| Formula | Space group | Case | Functional | Remark | Result |
|---|---|---|---|---|---|
| ordered In0.25Ga0.75P0.25Sb0.5As0.25 | Pmm2, no. 25 | -1% axial strain in the [001] direction | DFT (LDA) | - | E_strained − E_unstrained 0.517 meV per atom; uniaxial stress (+ tensile, − compressive) -0.646 GPa |
| Nb2ReZn | P4/mmm, no. 123 | - | PET-OMat-S (machine-learned potential) | without LO-TO splitting | ω_max(Γ) 225 cm⁻¹ |
| MoPt2 | Immm, no. 71 | - | DFT-HSE06 | - | density of states within about 0.2 eV of the Fermi energy 0.485 states/eV per atom; mean carrier speed at the Fermi energy 6.499 10⁵ m/s |
| In3Ga2Al2As7 | R3m, no. 160 | - | DFT-PBEsol | doubtful: the gap is so narrow that the bands may be crossed or inverted | calculated VBM–CBM gap 0.13 eV |
| Hg5MgS4Te2 | P3m1, no. 156 | - | DFT-PBEsol | without LO-TO splitting | ω_max(Γ) 326 cm⁻¹ |
| La7In | Fm-3m | - | MS0 | - | formation energy from the elements -0.15 eV atom⁻¹ |
| TiRhAg2Al8 | P422, no. 89 | - | DFT-PBEsol | - | formation energy from the elements -0.17 eV atom⁻¹ |
| W2MoS5Se | Cm, no. 8 | - | DFT (LDA) | doubtful: it includes the strain energy of another functional's geometry | formation energy from the elements -0.99 eV atom⁻¹ |
| Sn2Au4SbBi | I4/mmm, no. 139 | - | DFT-PBEsol | without LO-TO splitting | ω_max(Γ) 135 cm⁻¹ |
| Lu2YBiO6 | R3, no. 146 | - | DFT-PBEsol | - | elastic stiffness coefficient c33 160.2 GPa; elastic stiffness coefficient c44 61.76 GPa; isotropic Poisson ratio (VRH) 0.314; longitudinal wave velocity of the polycrystalline aggregate 5.007 km/s; speed of sound (shear waves, polycrystal) 2.606 km/s; ΘD (elastic) 357.9 K |
| ZnGa4As4S | R3m, no. 160 | - | DFT (LDA) | - | V/N 21.6 Å3/atom |
| In5Ga2As3Bi4 | R3m, no. 160 | - | DFT-PBEsol | - | formation energy from the elements 0.00 eV atom⁻¹ |
| PdPbCl6 | R-3m, no. 166 | - | evGW0@PBEsol | - | calculated Eg^dir 2.812 eV |
| ordered CdS0.25Se0.25Te0.5 | R3m, no. 160 | +0.5% biaxial strain parallel to (0001) | PET-MAD-S 1.6 (machine-learned potential) | - | E_strained − E_unstrained 0.358 meV per atom; avg. in-plane stress (+ = tension) 0.371 GPa |
| ZnSc2SnN4 | I-4 | on the lattice of ZnAl2SnN4 | DFT-HSE06 | - | calculated VBM–CBM gap 3.81 eV |
| ordered CuIn0.5Ga0.5Se2 | I-4, no. 82 | - | r2SCAN+D3(BJ) | - | softest optical mode frequency at q = 0 (negative if unstable) 53.05 cm⁻¹; mean high-frequency relative permittivity 7.081; directionally averaged long-wavelength refractive index 2.661 |